DFT results

compound, space group, case, method, remark, theoretical band gap [eV]
Al2SiS, "I-42d, no. 122", "(110) face, 3.9-Å-thick slab", HISS, -, 2.2
Pd2RuHf3, -, "(110)-oriented film, thickness ≈ 9 Å, Rh substituted for the outermost Pd", HSE, -, 0.0
Cu2Nb, "Immm, no. 71", -, WC, -, 0.0
ZnCuIrSr, "R3m, no. 160", -, HSE, -, 0.0
YSeF, P63/mmc, "(10-10) surface, 7.0 Å film", HISS+SOC, -, 3.8
IrYb, -, "(110)-oriented film, approximately 12 Å thick", HSE, -, 0.0
Tl3Yb, -, "(111)-oriented film, thickness ≈ 8 Å, Pt substituted for the outermost Tl", GGA-PBEsol, 4f levels left out, 0.0
CaSe2O5 (calcium diselenite), "C2/c, no. 15", -, GGA-PBEsol, -, 3.4
Pt3Mg5, "I4/mcm, no. 140", "(101) face, 11.7-Å-thick slab", HSE, -, 0.0
Mn3Co, -, "(0001) film, about 8 Å thick, with Ru for the outermost Co", HSE, -, 0.0
FeF2 (ferrous fluoride), "C2/m, no. 12", "(100) face, 7.7-Å-thick slab", PBEsol+DMFT, not the ground state, 4.5
Co2CaP2, "P4/nmm, no. 129", "(100) face, 11.5-Å-thick slab", HSE, -, 0.0